Calculated properties

## α-quartz silica [P3221, #154], point defect Os_Si, net magnetization 2 μB (q = +2), 1 μB (q = +1)
HSE results
remark: the spin is unsure; such energies were too low in their lab check
vertical emission energy if radiative (electron capture at charge +2): 5.53 eV
vertical photoionization energy (hole release from charge +2): 2.29 eV